CH3-functionalized a-SiO2 with 4.1 Si-CH3 sites per nm², C atom (in a molecule with no bond to the surface; bonded to 3 H and O) of intact adsorbed Hf(MeCp)2Me(OMe), coverage 0.69 per nm² / r2SCAN ΔSCF on r2SCAN+rVV10 geometries (remark: not checked against measurements; one small patch, and a learned potential made the glass) / core-level C 1s binding-energy shift (relative to C bonded to 3 H and O in gaseous Hf(MeCp)2Me(OMe)): -0.83 eV / initial-state part of the C 1s shift (relative to C bonded to 3 H and O in gaseous Hf(MeCp)2Me(OMe)): -0.23 eV / final-state (screening) part of the C 1s shift (relative to C bonded to 3 H and O in gaseous Hf(MeCp)2Me(OMe)): -0.60 eV
amorphous Al2O3 with 7.2 OH per nm², C atom (bonded to O and Ru; one of 2 alike) of intact adsorbed RuCpEt(CO)2, coverage 0.90 per nm² / HSE06 ΔSCF on r2SCAN+rVV10 geometries (remark: not checked against measurements; one small patch, and a learned potential made the glass; the surface is metastable, as it has a lower form) / core-level C 1s binding-energy shift (relative to C bonded to O and Ru in gaseous RuCpEt(CO)2): -0.05 eV
fully OH-functionalized Si(111), one OH per top-layer atom, C atom (in C3H9Si; bonded to 3 H and Si; one of 3 alike) of the adsorbed product of the step O-H* + SiMe3(NMe2) → O-SiMe3* + HNMe2, coverage 0.87 per nm² / PBEsol ΔSCF on r2SCAN+rVV10 geometries (remark: not checked against measurements; an idealized termination; the product may have lower forms) / core-level C 1s binding-energy shift (relative to C bonded to 3 H and Si in gaseous SiMe3(NMe2)): -1.21 eV
bare Ru(0001) surface, C atom (bonded to 3 H and C; one of 2 alike) of intact adsorbed 3-hexyne, coverage 0.99 per nm² / r2SCAN ΔSCF on r2SCAN+rVV10 geometries (remark: not checked against measurements) / core-level C 1s binding-energy shift (relative to C bonded to 3 H and C in gaseous hexyne, after adding the adsorbate-free surface's work function): -1.12 eV / initial-state part of the C 1s shift (relative to C bonded to 3 H and C in gaseous hexyne, after adding the adsorbate-free surface's work function): 0.95 eV / final-state (screening) part of the C 1s shift (relative to C bonded to 3 H and C in gaseous hexyne, after adding the adsorbate-free surface's work function): -2.07 eV
Ir(111), with a quarter layer of O in fcc hollows (2×2), C atom (in CH3Zn; bonded to 3 H and Zn) of reacted ZnMe2 (split into CH3Zn (on Ir) and CH3 (on Ir)), coverage 0.98 per nm² / RPBE ΔSCF on r2SCAN+rVV10 geometries (remark: not checked against measurements; other products may be lower) / core-level C 1s binding-energy shift (relative to C bonded to 3 H and Zn in gaseous ZnMe2, after adding the adsorbate-free surface's work function): -1.27 eV
clean m-HfO2(-111), C atom (in C5HF6O2; bonded to O and 2 C; one of 2 alike) of reacted hexafluoroacetylacetone (enol) (split into C5HF6O2 (on Hf) and H (on O)), coverage 0.76 per nm² / PBEsol ΔSCF on r2SCAN+rVV10 geometries (remark: not checked against measurements; other products may be lower; less sure, as electrons probably drifted into a level that the hole pulls down) / core-level C 1s binding-energy shift (relative to C bonded to O and 2 C in gaseous Hhfac, 1.23, 1.43 and 1.54 Å from its heavy neighbours): -1.55 eV
bare Mo(110) surface, C atom (in CO; bonded to O, and to 3 Mo of the surface) of reacted CO2 (split into O (on Mo) and CO (on Mo)), coverage 0.89 per nm² / r2SCAN ΔSCF on r2SCAN+rVV10 geometries (remark: not checked against measurements; other products may be lower) / core-level C 1s binding-energy shift (relative to C bonded to 2 O in gaseous CO2, after adding the adsorbate-free surface's work function): -8.28 eV / initial-state part of the C 1s shift (relative to C bonded to 2 O in gaseous CO2, after adding the adsorbate-free surface's work function): -2.26 eV / final-state (screening) part of the C 1s shift (relative to C bonded to 2 O in gaseous CO2, after adding the adsorbate-free surface's work function): -6.02 eV
clean C54 TiSi2(001) surface, C atom (bonded to 2 H, O and C) of intact adsorbed EtOH, coverage 0.64 per nm² / r2SCAN ΔSCF on r2SCAN+rVV10 geometries (remark: not checked against measurements; the thin slab distorts; the surface is metastable, as it has a lower form) / core-level C 1s binding-energy shift (relative to C bonded to 2 H, O and C in gaseous EtOH, after adding the adsorbate-free surface's work function): -1.06 eV / initial-state part of the C 1s shift (relative to C bonded to 2 H, O and C in gaseous EtOH, after adding the adsorbate-free surface's work function): 1.29 eV / final-state (screening) part of the C 1s shift (relative to C bonded to 2 H, O and C in gaseous EtOH, after adding the adsorbate-free surface's work function): -2.35 eV